Computed values

formula & space group & system & functional & result \\
\hline
monoclinic CdPbBr4 & P2/m, No. 10 & 2D sheet, 2L & rev-vdW-DF2 & ⟨dNN⟩ 2.859 angstrom; distance between the outermost atomic planes 9.682 angstrom; average spacing between neighboring layers 6.319 angstrom \\
rhombohedral ordered In0.5Ga0.5O & R3m, No. 160 & 2D sheet, 1 monolayer & PBE+D3(BJ) & ⟨dNN⟩ 2.044 angstrom; distance between the outermost atomic planes 4.244 angstrom; unit-cell edge length a 3.261 angstrom \\